Computed values

Calculations on RhPd in P4/mmm (uniaxial strain ε = -2.4% along [110]) with GGA-PBE yield a mean atomic volume of 14.7 A^3/atom.

With GGA-PBE, we obtain for ZrSiC₂ in P6₃mc (under biaxial strain of +1.5% in the (0001) plane) a mean atomic volume of 13.7 A^3/atom.

Calculations on GaAl₂B₂As₅ in Imm2 (uniaxial strain ε = -3% along [100]) with HSE yield a calculated Eg of 1.03 eV.

With GGA-PBE, we obtain for ZrGe₃O₈ in C222 a calculated Eg of 2.28 eV.

Calculations on CuSbSe₂ in R3m with GGA-PBE yield a mean atomic volume of 26.5 A^3/atom.

With MACE-MPA-0 (machine-learned potential), we obtain for AlYO₃ in P3m1 (remark: doubtful: it relaxed to a cell whose proportions differ from the given one's by over 8%) a formation energy of -3.16 eV/atom. When AlYO3 (perovskite, Pnma) is measured, the formation enthalpy is -1813.4 kJ/mol (298 K).

Calculations on InAlPSb in P3m1 (under biaxial strain of -1% in the (101̄0) plane) with PW91 yield a N(E) within ~0.2 eV of EF of 0.068 states/eV per atom, a strain energy per atom of 1.858 meV per atom and an average in-plane normal stress (+ tensile, − compressive) of -1.031 GPa.

With GGA-PBE, we obtain for La₂FeAlO₆ in P4/mmm (at 12 GPa) a mean atomic volume of 10.6 A^3/atom.

Calculations on rock-salt ThC in Fm-3m with MACE-MPA-0 (machine-learned potential) yield a bulk modulus of 138 GPa. Experimentally, it has a bulk modulus of 109 GPa.

With r²SCAN, we obtain for PtNi4Cu5 in P4/mmm a formation energy of 0.05 eV/atom.

With GFN1-xTB (tight binding), we obtain for Ga₂AlP₃ in Imm2 a mean atomic volume of 22.1 A^3/atom.

Calculations on Cd₂ZnO₃ in Immm with MACE-MPA-0 (machine-learned potential) yield a bulk modulus of 136 GPa.